Simulation summary

Formula & Symmetry & System & Theory & Result \\
\hline
Cd2Zn3Te5 & R3m, No. 160 & - & Stillinger-Weber (force field) & lowest Γ-point phonon frequency excluding acoustic modes (imaginary reported as negative) 29.85 cm^-1 \\
MgCN2 & R-3m & +1% biaxial strain in the (0001) plane & WC & computed band gap 3.8 eV \\
stannite CZTSe & - & +2% biaxial strain in the (110) plane & DFT-r2SCAN & lowest Γ-point phonon frequency excluding acoustic modes (imaginary reported as negative) 61.10 cm^-1 \\
Sn4PbGeS2Te4 & Cm & - & DFT-HSE06 & computed smallest valence-to-conduction band gap at the same k-point 0.416 eV \\